r²SCAN gives RhNiTi4 (space group P4/mmm) (-3% (001) biaxial strain) a volume of 14.6 Å³ per atom.
r2SCAN-L gives AgY2Ge6 (space group Amm2) (in the Y2CuGe6 lattice) (remark: doubtful: the k-mesh, or the interpolation on it, may be too coarse) a density of states within about 0.2 eV of the Fermi level of 0.254 states/eV per atom.
PBEsol predicts that NiRhMnHf (space group F-43m) (remark: doubtful: the cell is unstable against strain in DFT) has an elastic constant C11 of 140.1 GPa, an elastic constant C12 of 189.4 GPa and an elastic constant C44 of 77.88 GPa.
PET-OMAD-S+D3(BJ) (machine-learned potential) predicts that CF4 (space group C2/c) (at 4 GPa) has a lowest optical phonon at the zone centre (negative if imaginary) of 69.82 cm⁻¹.